1. Sr2AuZn4Si3 (P-4m2, #115): r2SCAN crystallographic density D_x 6.17 g/cm3
2. Ga2Al5 (C2/c): r2SCAN crystallographic density D_x 3.93 g/cm3
3. La8CoRh3 (R-3m, #166): r2SCAN crystallographic density D_x 6.48 g/cm3
4. Y2Bi2O7 (Cm, #8): r2SCAN crystallographic density D_x 7.40 g/cm3